We ran ωB97M-V/SMD//B3LYP-D4 on the second intermediate minimum along the reaction coordinate for Si–N scission by HF in the water-solvated silicon nitride model cluster Si(NH$_2$)$_2$F-NHSiH$_3$ (3 further explicit waters, etchant at 1 mol/L, associative path; at this point: adduct) and found that its Wiberg bond index of the Si–N bond to the leaving group is 0.66, its partial charge on the central Si from IAO population analysis is 1.83 e, its IAO-derived partial atomic charge on the N being displaced is -1.20 e and its Si-O WBO (newly formed bond) is 0.34.

When N in an interstitial position in Al$_2$Pt (Fm-3m, no. 225) is calculated with r2SCAN meta-GGA (remark: not checked against measurements), the formation energy above that of the most favorable N site, at the Pt-rich extreme where the formation energy of a native defect falls to zero is 0.31 eV, the formation energy above that of the most favorable N site, at the Al-rich extreme where the formation energy of a native defect falls to zero is 1.79 eV and the formation energy above that of the most favorable N site, for chemical potentials at the middle of their allowed range is 1.05 eV.

When a Cr dopant on a Zn site in wurtzite ZnO (P6$_3$mc, no. 186) (charge +2, spin 1, about C3v symmetry, nucleus: Zn with 4 O at 1.94 to 2.11 Å, 3.27 Å from the atom with the most spin, mean of 9 alike) is calculated with r2SCAN on HSE06 geometries, the C$_Q$(⁶⁷Zn) is 23.5 MHz and the integrated spin magnetization in the atom's Voronoi volume is 0.004 electrons.

When the reaction H* + H* → H2(g) (recombinative desorption) with one atom from each of two neighbouring top atoms that aren't dimerised (GeH-H and GeH-H) on H-covered Si(001)-2×1, with its top two layers of Ge (2.36 nm² cell) is calculated with HSE06-D3(BJ)//r2SCAN+rVV10 with a ωB97M-V cluster correction (remark: not checked against measurements), the energy change of reaction, final state = separated products is 0.03 eV, the reaction energy to the adsorbed products, before desorption is -0.02 eV and the E$_{des}$ of the gaseous product is 0.05 eV.

When Ru(10-15) with adsorbed RuO$_3$ is calculated with rev-vdW-DF2 (remark: this method missed its lab check), the adsorption energy, with more negative values meaning stronger binding is -6.37 eV and the formation energy relative to Ru(s), H$_2$O(g) and H$_2$(g) is -0.31 eV.

When decomposition of adsorbed AlH(CH$_3$)Cl to adsorbed AlHCl and adsorbed CH$_3$ on Al/Ir-terminated IrAl(110) is calculated with RPBE//rev-vdW-DF2 (remark: this method puts whole depositions too far uphill; a bond is so stretched that an adsorbate may be little more than its pieces), the surface reaction energy ΔE, each adsorbate in its own cell is 0.06 eV.

When gaseous Ta(iPr)F4 (name: tetrafluoro(isopropyl)tantalum) is calculated with PBE0-D3(BJ)//ωB97X-D3(BJ) (remark: not checked against measurements), the VIE is 10.31 eV, the first adiabatic ionization energy is 8.85 eV, the vertical electron affinity (VEA) is 0.38 eV, the electron affinity (adiabatic) is 0.87 eV and the vertical detachment energy of the anion is 1.85 eV.

We ran ωB97M-V//ωB97X-D3(BJ) on the gas-phase dissociative ionization e⁻ + InH2(NMe3) → InH(NMe3) + H⁺ + 2 e⁻ (remark: not checked against measurements) and found that its thermodynamic threshold (T = 0 K) is 15.15 eV.